First-principles data

| compound | symmetry | case | method | remark | isotropic HFCC of magnesium-25 [MHz] | axial component b of the ²⁵Mg hyperfine tensor (A∥ = A_iso + 2b) [MHz] |
|---|---|---|---|---|---|---|
| MgO | Fm-3m | Li on Mg's site next to N on O's site, charge +3, spin 1/2, about Cs symmetry, nucleus: Mg with 6 O at 2.03 to 2.38 Å, 3.3 Å from the atom with the most spin, mean of 2 alike | DD-PBE0 on HSE06 geometries | the isotropic part lacks core polarization | -0.39 | -0.21 |